Calculated properties

Within rev-vdW-DF2//r2SCAN+rVV10, the reaction O-TaCl2(OH)2* + H2O → O-TaCl(OH)3* + HCl (co-reactant's ligand exchange; following O-H* + TaCl5 → O-TaCl4* + HCl and then O-TaCl4* + H2O → O-TaCl3(OH)* + HCl and then O-TaCl3(OH)* + H2O → O-TaCl2(OH)2* + HCl; the grafted Ta is bonded to one O and one OH of the surface) on α-cristobalite SiO2(101) with 4.9 single silanols per nm² (1.63 nm² cell) (remark: r2SCAN+rVV10 missed its lab check on barriers; the saddle may be that of another motion) is found to have an Ea (from the adsorbed state) of 0.86 eV, an energy of the transition state with respect to the infinitely separated reactants of 0.07 eV, an activation barrier for the reverse reaction, starting from the adsorbed products of 0.03 eV and an overall energy barrier including desorption (largest rise from any state to a subsequent one) of 1.37 eV.
The reaction O-H* + AlMe3 → O-AlMe2* + CH4 (first ligand exchange) on Si(111), with one OH on each top Si atom (computational cell spanning 1.15 nm^2) was studied in HSE06-D3(BJ)//r2SCAN+rVV10 with a ωB97M-V cluster correction (remark: r2SCAN+rVV10 missed its lab check on barriers), where its Ea (from the adsorbed state) equals 0.61 eV, its energy of the transition state with respect to the infinitely separated reactants equals -0.55 eV and its activation barrier for the reverse reaction, starting from the adsorbed products equals 1.65 eV.
Within RPBE//r2SCAN+rVV10, the reaction H* + H* → H2(g) (recombinative desorption) at two bonded surface atoms (Ga-H and As-H) on otherwise clean GaAs(110), strained by −3.0% in its plane (1.27 nm² cell) (remark: r2SCAN+rVV10 missed its lab check on barriers; a higher saddle may lie on the way) is found to have a reaction barrier of 1.22 eV and an Ea,rev (from adsorbed products) of 1.38 eV.
Within RPBE//r2SCAN+rVV10, the reaction Ta(NMe2)5 → Ta(NMe2)4* + NMe2* (dissociative adsorption) on bare monoclinic HfO₂(1̄11) (1.31 nm² simulation cell) (remark: r2SCAN+rVV10 missed its lab check on barriers; a higher saddle may lie on the way; a lower path may exist) is found to have an activation barrier from the adsorbed state of 1.25 eV, a TS energy vs. separated reactants of 2.51 eV, a reverse barrier of 1.52 eV and an overall kinetic barrier (largest cumulative energy climb between any state and a later one) of 2.51 eV.